Computed values

Task: estimate the r2SCAN-L result for CFeY2 [Immm, orthorhombic] (non-spin-polarized).
Answer: DOS near EF (about ±0.4 eV) 0.885 states/eV per atom

Q: What does DFT (r2SCAN) give for La2Cr3Si [P63/mmc] (on the lattice of U2Cr3Si)?
A: The DOS near EF (about ±0.4 eV) is 1.075 states/eV per atom.